L12 NbRu3 (Pm-3m), neutral O interstitial, 32-atom cell; DFT (PBE); maximum change in position of a host atom 0.181 Å
Ga₅AlP₃As₃ (Pm), neutral native arsenic interstitial (Asᵢ), 24-atom cell; DFT (r2SCAN); maximum change in position of a host atom 1.091 Å